Computed values

Formula & Space group & Method & Remark & Result \\
\hline
Sr$_2$Ca$_4$Te$_5$Se & C2/m, no. 12 & AM05 & doubtful: it includes the strain energy of another functional's geometry & heat of formation -1.69 eV per atom \\
KLi$_2$Ag$_2$NBr$_2$ & R-3m, no. 166 & r2SCAN+SOC & doubtful: it includes the strain energy of another functional's geometry & KLi$_4$NBr$_2$–KAg$_4$NBr$_2$ mixing energy (R-3m endmembers as reference) 43.16 meV atom⁻¹ \\
BaPdPbSi$_2$ & I4mm, no. 107 & rSCAN & - & average volume per atom 23.4 A^3/atom \\
CoGaGe & P4/nmm, no. 129 & PBEsol+DMFT & - & largest paramagnetic-state d-shell local moment at long times 0.300 μB; highest instantaneous on-site magnetic moment of the d electrons 1.379 μB; quasiparticle mass enhancement factor m*/m$_b$ 1.508 \\